Simulation summary

crystal  symmetry  system  method  result
TaNb$_3$As$_3$P  P1  -  DFT-PBE  mass density 8.607 g/cc; average nearest-neighbor distance ⟨d$_{NN}$⟩ 2.587 angstrom; cell length a 4.865 angstrom; lattice parameter b 4.865 angstrom; c 6.318 angstrom; mean separation ⟨d⟩ between niobium and its 6 closest neighbors 2.612 angstrom
Al  Fm-3m  (001) surface, 12.1 Å film  RPBE  density of electronic states g(E) within roughly 0.2 eV on either side of the Fermi level 0.419 states/eV per atom